compound	space group	system	theory	remark	result	experiment
C₅Si₁₁	Pm	-	DFT (r2SCAN)	-	formation enthalpy 0.5 eV atom⁻¹	-
lithium aluminum oxide	P6₃/mmc	-	DFT (r2SCAN)	-	formation enthalpy -2.7 eV atom⁻¹	LiAlO2 (phase not stated): formation enthalpy = -284.5 kcal/mol
Al₃P₂As	Pmm2	-	DFT-PBE	-	average electron effective mass 0.31 m_0	-
TaMnFe	Amm2	-1% [100] uniaxial strain	DFT-PBEsol	-	lattice parameter a 7.751 angstrom; b lattice parameter 4.724 angstrom; lattice parameter c 8.142 angstrom; ρ_calc 13.00 g/cm3; mean nearest-neighbour distance 2.451 angstrom; shortest Mn nearest-neighbour distance 2.274 angstrom	-
ReMoSSe3	P3m1	-	DFT-PBE	doubtful	maximum local spin moment 0.398 μ_B	-
InGaN₂	R3̄m	-	PET-MAD-S 1.6 (machine-learned potential)	-	mean atomic volume 11 A^3/atom	-
palladium monosilicide	P6₃/mmc	-	DFT (LDA)	-	formation enthalpy -0.5 eV atom⁻¹	PdSi (Pnma): formation enthalpy = -54 kJ/mol, or -0.28 eV/atom
MgZnSeTe	P3m1	-	MACE-MPA-0 (machine-learned potential)	-	mean atomic volume 29 A^3/atom	-